According to HISS, a Ge dangling bond bonded to two Si atoms and one Ge atom near the interface between SiO2 and fully relaxed Si0.75Ge0.25(001) (1.4 Å into the Si0.75Ge0.25 from interface 1, total charge 0, reaction: Ge• + HF → Ge-F + H) (remark: one path at one site in one model; not checked against measurements) has a reaction energy at infinite separation of reactants and products of 1.39 eV.
According to rev-vdW-DF2 on r2SCAN+rVV10 geometries, single Ga atom on freestanding 1T-SnS2 monolayer with one S vacancy in the top S layer (remark: the same calculation in r2SCAN+rVV10 missed its lab check; a lower state that displaces an atom of the sheet isn't counted) has an E_sheet + E_free atom − E_sheet+atom at the most stable site of 2.71 eV and an energy change from an adatom on the pristine sheet to the most stable site of -0.30 eV.
According to GGA-PBEsol, a single W adatom on the Mo_0.75Mn_0.25 top layer of Mo(110) (remark: not checked against measurements; the added element's arrangement is assumed) has a hopping diffusion barrier E_hop along the lowest-barrier direction of 1.316 eV and an exchange-mechanism migration barrier of the adatom at the surface of 1.356 eV.
According to rev-vdW-DF2//r2SCAN+rVV10, the reaction Fe(CO)5 → Fe(CO)4* + CO (neutral ligand's displacement) on α-cristobalite SiO2(101) with 4.9 single silanols per nm² (1.63 nm² cell) (remark: not checked against measurements) has an adsorption energy prior to reaction, negative for binding of -0.42 eV, an overall reaction energy, from separated reactants to separated products of 1.05 eV, an E_rxn with the gaseous product still adsorbed, relative to the separated reactants of 0.82 eV and a desorption energy of the gaseous product of 0.23 eV.
According to r2SCAN with semicore states, a Ga atom (bonded to 5 O at 1.85 to 2.00 Å) in non-crystalline In-Ga oxide of metal composition In:Ga = 2:1 (defect-free, quenched sample 3) (remark: such values missed their lab check; a learned potential made the glass) has a ⁷¹Ga quadrupole coupling constant (C_Q) of -18.5 MHz.
According to RPBE//r2SCAN+rVV10, the reaction N-GaCl2* + NH3 → N-GaCl(NH2)* + HCl (co-reactant's ligand exchange; following N-H* + GaCl3 → N-GaCl2* + HCl; the grafted Ga is bonded to one N and one NH2 of the surface) on GaN(10-10) terminated by Ga–NH2 and N–H groups (one per surface Ga and N, respectively) (0.99 nm² cell) (remark: r2SCAN+rVV10 missed its lab check on barriers; a higher saddle may lie on the way) has an E_a (from the adsorbed state) of 0.80 eV, a saddle-point energy relative to the reactant asymptote of 0.74 eV, a reverse barrier, largest rise from a minimum to a saddle of 0.60 eV and an overall ΔE‡ including the desorption step (greatest rise from any state to any that follows it) of 1.08 eV.
At the r2SCAN with semicore states level, an O atom (bonded to 3 Ga at 1.83 to 2.01 Å) (the 2nd highest in coupling of 5 such) in amorphous-phase Ga2O3 (defect-free, quenched sample 6) (remark: such values missed their lab check; a learned potential made the glass) shows a nuclear quadrupole coupling constant C_Q of ¹⁷O of 6.30 MHz.
According to optB88-vdW//rev-vdW-DF2, H2O(ads) → OH(ads) + H(ads) on Ru(0001) with 1.3 nm⁻² of preadsorbed hexafluoroacetylacetonate (1.59 nm² cell, hfac: hexafluoroacetylacetonate) (remark: not checked against measurements) has a reaction energy at infinite separation of the adsorbed species of -0.03 eV.
At the GGA-PBEsol level, CoFe in #221 (in tension along [110], other stresses relaxed) shows a Young's modulus E in the linear elastic regime of 273 GPa.
According to r²SCAN, a suspended (0001)-oriented film, 0.93 nm in thickness, of Ti in #194 (4 atomic layers, 300 K, current along [11-20], by projection on atomic spheres) (remark: the relaxation wasn't fully converged; magnetic here, unlike the bulk, perhaps spuriously; functionals differ widely on its moments; very sensitive to the Fermi level) has a fraction of the ballistic conductance carried by layer 1 from the top of 23.8 % and a fraction of the ballistic conductance carried by layer 2 from the top of 26.2 %.
At the r2SCAN+rVV10 level, Sb_5 on bare Ge(100)-p(2×2) featuring buckled surface dimers, no passivation (lowest form found, unreacted with the surface) (remark: this method missed its lab check; may include a change of the surface itself) shows an average energy per atom needed to remove all atoms of the cluster from the surface to vacuum as free atoms of 3.10 eV and an energy cost of dividing into two surface-bound clusters with 3 and 2 atoms of -0.18 eV.
According to DD-r2SCAN, a vacancy of O next to a vacancy of O in α-Al2O3 in R-3c (net spin 1 μB at charge -1 and 0 μB at charge -2) (remark: such values missed their lab check) has a free-to-bound emission linewidth at 0 K (hole capture in charge state -2) of 0.64 eV.
According to PBEsol ΔSCF on HSE06 geometries, an N atom (bonded to 3 Si at 1.74 to 1.87 Å; 3.5 Å from the defect's centre; 3.7 Å into the amorphous Si3N4 from the interface at the Ga face (0001) of GaN) at an N vacancy (charge -1; 5.3 Å into the amorphous Si3N4 from the interface at the N face (000-1) of GaN) in a stack of Si3N4 on the polar faces of GaN (remark: atoms' shifts narrowly missed their lab check; one small model of the interface; includes this model's interface dipole) has a ΔE_B(N 1s) with respect to the mean E_B inside the GaN without the defect of -0.46 eV, a N 1s ΔBE (initial-state part, ref. mean BE inside GaN without the defect) of -1.03 eV and a N 1s core-level shift due to final-state screening, measured from the interior average of the GaN with the defect absent of 0.57 eV.
At the optB86b-vdW on r2SCAN geometries level, interstitial Os in V2N in P-31m (remark: not checked against measurements) shows a solution energy of Os relative to bulk Os of 5.31 eV.
According to HISS, the Se-Sn pair (Se_Si–Sn_Si) in Si (net spin 0 μB at charge +2 and 1 μB at charge +1) (remark: such values missed their lab check) has a vertical emission energy for radiative capture of an electron by the defect in charge state +2 of 0.52 eV, a vertical excitation energy from the defect level to the CBM, initial charge state +1 of 0.59 eV, a vertical emission energy for radiative hole capture at charge state +1 of 0.82 eV and an E_abs for hole photoemission to the valence band from q = +2 (vertical) of 0.90 eV.
According to r²SCAN, F added to a threefold-coordinated C atom (bonded to three Si) near the 4H-SiC(11-20)–SiO2 interface (0.9 Å into the 4H-SiC from interface 2) (remark: one site in one model; the site was built around H, so may be tight; a lower structure may be missing; the passivant doesn't stay bonded at the defect; the defect moves or rebonds away from this site; its depth differs with its charge; not checked against measurements) has a binding energy E_b referenced to an isolated F atom, positive for a bound state, with the defect charge unchanged at -1 of 3.55 eV and a F removal energy referenced to the free atom at E_F = (E_c + E_v)/2 of 4H-SiC (positive if bound) of 3.28 eV.